Calculated properties

| formula | symmetry | system | theory | remark | result |
|---|---|---|---|---|---|
| alpha-quartz SiO2 | P3221 | S on O's site next to Sn on Si's site, charge +1, spin 1/2, about C1 symmetry, nucleus: Si with 3 O at 1.58 to 1.59 Å and 1 S at 2.17 Å, 2.17 Å from the atom with the most spin | HSE | - | net spin on the atom (in its Voronoi cell) -0.001 electrons; net s spin on the atom (in its PAW sphere) -0.002 electrons; net p spin on the atom (in its PAW sphere) -0.006 electrons; net d spin on the atom (in its PAW sphere) -0.001 electrons |
| diamond cubic Si | Fd-3m | Au on Si's site next to Sb on Si's site, charge -1, spin 1/2, about Cs symmetry, nucleus: Si with 4 Si at 2.36 to 2.37 Å, 5.89 Å from the atom with the most spin, mean of 2 alike | DD-PBE0 on HSE06 geometries | - | net spin on the atom (in its Voronoi cell) 0.035 electrons |
| HfSiO4 | I41/amd, no. 141 | Y–B complex (Y_Hf–B_Si), charge -1, spin 1/2, about Cs symmetry, nucleus: Hf with 8 O at 2.10 to 2.26 Å, 4.19 Å from the atom with the most spin | PBEsol on HSE06 geometries | - | net spin on the atom (in its Voronoi cell) 0.009 electrons |
| HfZrO4 | Pc, no. 7 | Si–Mg complex (Si_Hf–Mg_Hf), polar orthorhombic phase, Hf and Zr in alternate (001) planes, charge -1, spin 1/2, about C1 symmetry, nucleus: Si with 4 O at 1.60 to 1.69 Å and 1 Zr at 2.94 Å, part of the defect, 3.24 Å from the atom with the most spin | DD-PBE0 on HSE06 geometries | this charge is never the stable one | net spin on the atom (in its Voronoi cell) -0.001 electrons |
| monoclinic HfO2 | P21/c, no. 14 | Ta–C complex (Ta_Hf–C_O), charge -2, spin 1/2, on the O site with 4 Hf at a mean 2.20 Å, about C1 symmetry, nucleus: Hf with 6 O at 2.08 to 2.30 Å and 1 C at 2.15 Å, 3.9 Å from the atom with the most spin | DD-PBE0 on HSE06 geometries | - | net spin on the atom (in its Voronoi cell) 0.032 electrons |
| zinc-blende GaP | F-43m | N on P's site next to a vacancy of Ga, charge -1, spin 1, about C3v symmetry, nucleus: Ga with 4 P at 2.36 to 2.37 Å, 4.6 Å from the atom with the most spin, mean of 6 alike | r²SCAN on HSE06 geometries | - | net spin on the atom (in its Voronoi cell) -0.001 electrons |
| wurtzite AlN | P63mc, no. 186 | vacancy–Si complex (V_N–Si_Al), charge -3, spin 1/2, about Cs symmetry, nucleus: Si with 3 Al at 2.32 to 2.35 Å and 2 N at 2.65 to 2.66 Å, part of the defect and with the most spin | r²SCAN on HSE06 geometries | - | net spin on the atom (in its Voronoi cell) 0.406 electrons |
| monoclinic ZrO2 | P21/c | Tc on Zr's site, charge -3, spin 1, about C1 symmetry, nucleus: Zr with 7 O at 2.05 to 2.29 Å, 3.19 Å from the atom with the most spin | PBEsol on HSE06 geometries | this charge is never the stable one; the ground state is unsure | net spin on the atom (in its Voronoi cell) 0.008 electrons |
| 3C-SiC | F-43m, no. 216 | vacancy–Al complex (V_C–Al_Si), 3C polytype, charge 0, spin 1/2, about Cs symmetry, nucleus: C with 4 Si at 1.87 to 1.89 Å, 1.87 Å from the atom with the most spin, mean of 2 alike | r²SCAN on HSE06 geometries | - | net spin on the atom (in its Voronoi cell) 0.041 electrons |
| cubic Y2O3 | Ia-3 | Fe on Y's site, charge -1, spin 2, on the Y site with 6 O at a mean 2.28 Å, about Ci symmetry, nucleus: Fe with 6 O at 2.22 to 2.31 Å, part of the defect and with the most spin | PBEsol on HSE06 geometries | - | net spin on the atom (in its Voronoi cell) 3.637 electrons |
| monoclinic Ga2O3 | - | vacancy–F complex (V_Ga–F_O), charge -1, spin 1/2, on the Ga site with 4 O at a mean 1.84 Å and the O site with 3 Ga at a mean 1.91 Å, about Cs symmetry, nucleus: F with 2 Ga at 1.95 to 1.96 Å, part of the defect, 7.44 Å from the atom with the most spin | r²SCAN on HSE06 geometries | - | net spin on the atom (in its Voronoi cell) 0.000 electrons |
| zinc-blende GaAs | F-43m | Te on As's site next to a vacancy of Ga, charge 0, spin 1, about C3v symmetry, nucleus: Ga with 4 As at 2.44 to 2.47 Å, 2.44 Å from the atom with the most spin, mean of 3 alike | HSE | the ground state is unsure; probably depends on the cell's size | net spin on the atom (in its Voronoi cell) 0.007 electrons; net s spin on the atom (in its PAW sphere) -0.003 electrons; net d spin on the atom (in its PAW sphere) 0.006 electrons |
| zinc-blende SiGe | F-43m, no. 216 | vanadium in an interstitial position, an ordered alloy, charge +2, spin 3/2, about Td symmetry, nucleus: Ge with 4 Si at 2.39 to 2.40 Å, 4.91 Å from the atom with the most spin, mean of 4 alike | r²SCAN on HSE06 geometries | - | net spin on the atom (in its Voronoi cell) 0.018 electrons |
| rutile TiO2 | - | Os replacing Ti, charge -1, spin 1/2, about C2h symmetry, nucleus: Os with 6 O at 2.00 to 2.06 Å, part of the defect and with the most spin | HSE | - | net spin on the atom (in its Voronoi cell) 0.781 electrons; net s spin on the atom (in its PAW sphere) 0.039 electrons; net p spin on the atom (in its PAW sphere) 0.006 electrons; net d spin on the atom (in its PAW sphere) 0.779 electrons; net f spin on the atom (in its PAW sphere) -0.005 electrons |
| zinc-blende InP | F-43m, no. 216 | Ga replacing P, charge -1, spin 1/2, about C1 symmetry, nucleus: P with 4 In at 2.56 to 2.57 Å, 4.24 Å from the atom with the most spin | r²SCAN on HSE06 geometries | - | net spin on the atom (in its Voronoi cell) 0.057 electrons |
| InGaZnO4 | P2/m, no. 10 | W–Li complex (W_In–Li_Zn), Ga and Zn ordered in rows, charge +1, spin 1/2, on the In site with 6 O at a mean 2.19 Å, about C1 symmetry, nucleus: W with 6 O at 1.85 to 2.08 Å, part of the defect and with the most spin | HSE | sensitive to the k-mesh | net spin on the atom (in its Voronoi cell) 0.769 electrons; net s spin on the atom (in its PAW sphere) 0.069 electrons; net p spin on the atom (in its PAW sphere) 0.002 electrons; net d spin on the atom (in its PAW sphere) 0.740 electrons; net f spin on the atom (in its PAW sphere) 0.001 electrons |
| hexagonal La2O3 | P-3m1 | F on O's site next to a vacancy of O, charge -3, spin 1, on the O site with 6 La at a mean 2.73 Å and the O site with 4 La at a mean 2.39 Å, about C1 symmetry, nucleus: La with 6 O at 2.31 to 2.72 Å and 1 F at 2.95 Å, 3.83 Å from the atom with the most spin | PBEsol on HSE06 geometries | the ground state is unsure | net spin on the atom (in its Voronoi cell) 0.144 electrons |
| rutile GeO2 | P42/mnm, no. 136 | Cr replacing Ge, charge +1, spin 1/2, about D2h symmetry, nucleus: Ge with 6 O at 1.87 to 1.96 Å, 3.46 Å from the atom with the most spin, mean of 4 alike | PBEsol on HSE06 geometries | - | net spin on the atom (in its Voronoi cell) 0.003 electrons |
| beta-Si3N4 | P63/m | Re on Si's site, charge 0, spin 1/2, about Cs symmetry, nucleus: Si with 4 N at 1.72 to 1.73 Å, 5.28 Å from the atom with the most spin, mean of 2 alike | HSE | - | net spin on the atom (in its Voronoi cell) 0.001 electrons; net p spin on the atom (in its PAW sphere) 0.001 electrons |